Computed values

formula, space group, case, method, remark, result
MgCdZn2O4, #139, -, PBEsol, doubtful: the cell and its end members may not have kept one structure, energy of mixing from MgZnO2 and CdZnO2 in the P4/mmm structure 17.11 meV/atom
Nb2AsP, Imm2, -, PBE, -, energy of formation -0.87 eV/atom
Cu3Au-type MnPt3(111) slab, -, 6.8 Å film, PBE, -, work function 5.23 eV
AgInI2, #140, -, PBEsol, -, hole mass (harmonic mean over directions) 0.336 m_e; shear modulus (Hill average) 8.91 GPa; Young's modulus (Hill average) 23.76 GPa; elastic constant C11 33.60 GPa; elastic constant C12 18.08 GPa; elastic constant C13 18.81 GPa
Y2Sc2AlN5, #160, "Ca incorporated on the Y sublattice (site 1 of 2), 1 in 6", PBEsol, -, lattice constant a 3.228 Å; lattice constant c 39.34 Å; mean distance from the doped site to its 6 nearest neighbours 2.420 Å; change in volume per atom -0.084 %
As2SeS2, -, nanosheet, r2SCAN, doubtful: it includes the strain energy of another functional's geometry, energy of formation -0.13 eV/atom
WMoN2, #156, "Mn incorporated on the Mo sublattice, 11.1% Mn", PBEsol, -, lattice constant a 2.909 Å; lattice constant c 6.233 Å; mean distance from the doped site to its 4 nearest neighbours 1.887 Å; change in volume per atom -0.844 %
Li4AlGa3C4, #215, -, PBEsol, doubtful, volume 9.9 Å³/atom
scandium aluminate(11-20) slab, #161, 5.1 Å film, PBEsol, -, electron affinity 2.82 eV
germanium monoxide, -, nanosheet, LDA, -, mean electron mass 0.56 m_e
L10 NiFe(101) slab, -, 8.1 Å film, PBE, doubtful: it includes the strain energy of another functional's geometry, surface energy 2.40 J/m2
MnGaGe(001) slab, #129, 5.9 Å film, CHGNet 0.3.0 (machine-learned potential), -, surface energy 0.18 J/m2